First-principles data

compound & case & method & remark & (+2/0) charge transition level above the a-Si$_{3}$N$_{4}$ VBM [eV] \\
\hline
an O vacancy near the interface of SiO2 on Si3N4 & 2.6 Å into the amorphous SiO2 from interface 2, at a site bonded to 2 Si & DFT-r2SCAN & one site in one model; not converged with the cell's size; the same calculation in HSE06 missed its lab check & 0.05 \\